Calculated properties

Within DFT-LDA, a (101) thin film of germanium dioxide (GeO2) (slab thickness of about 7 Å) is found to have a valence band maximum below the vacuum level of 7.5 eV.
Within HSE06 hybrid DFT, ordered HfTi2Si0.5Ge0.5O8 (I222, no. 23) (remark: doubtful: it includes the strain energy of another functional's geometry) is found to have an energy relative to the composition-weighted average of HfTi2GeO8 and HfTi2SiO8 in their C222 forms of -0.294 meV/atom.
In experiments on PbTe (Fm-3m), the ionisation energy is 5 eV (sum of gap and electron affinity). Within GGA-PBEsol, rock salt lead telluride (001) (film thickness 9.7 Å) is found to have a valence band maximum below the vacuum level of 4.5 eV.
Within r2SCAN meta-GGA, α-magnesium hydride (001) (film thickness 18.0 Å) is found to have a CBM depth below vacuum of 1.6 eV.